HSE06 predicts that a neutral Mg vacancy in BaMg4Ge3 (P4/mmm, tetragonal) (relative to the pure elements, supercell of 32 atoms) (remark: doubtful: it includes the strain energy of another functional's geometry) has a defect formation energy of 1.58 eV.